Simulation summary

HfO2(001) (monoclinic, clean surface), surface Hf atom (bonded to 5 O, and to Cl of the adsorbate; 0.6 Å below the adsorbate-free surface's top heavy atom) beside intact adsorbed HfCl4, coverage 0.95 per nm² by HSE06 ΔSCF on r2SCAN+rVV10 geometries (remark: its lab check passed, but had no case like this; the surface is metastable, as it has a lower form; partly dissociated, with a bond stretched by over 18%; a bond of the surface opens; less sure for a transition metal in a compound) -> core-level Hf 4f7/2 binding-energy shift (relative to the substrate's own line) 0.23 eV